Ca3RhSi3 (Cmcm)
functional: r²SCAN
remark: metallic, and in good metals electrons carry most of the heat
bulk over shear modulus: 1.58
longitudinal sound speed: 6.26 km/s
transverse sound speed: 3.67 km/s
mean sound speed: 4.07 km/s
Debye temperature: 439 K
minimum lattice thermal conductivity: 0.99 W/(m K)